Simulation summary

InSb2O4Br (P4/mmm), neutral H interstitial, 32-atom cell, from the pure elements by vdW-DF3-opt2 (remark: doubtful: it includes the strain energy of another functional's geometry) → ΔEf 1.7 eV